transition state of the gas-phase ligand metathesis of WO(CH3)F3 with Al(CH3)3 yielding WO(CH3)2F2 and Al(CH3)2F, on the S = 0 spin surface by ωB97X-V -> length of the breaking W–F bond 2.33 angstrom, W-F Mayer bond order (breaking bond) 0.21, length of the breaking Al–C bond 2.40 angstrom, Al-C Mayer bond order (breaking bond) 0.29, incipient W–C bond distance 2.26 angstrom, Mayer bond index for the forming W-C bond 0.78